First-principles data

WMoS<sub>2</sub>Se<sub>2</sub>, two-dimensional crystal, +3.2% uniaxial strain along the shortest lattice vector by rev-vdW-DF2 -> ionization potential 5.67 eV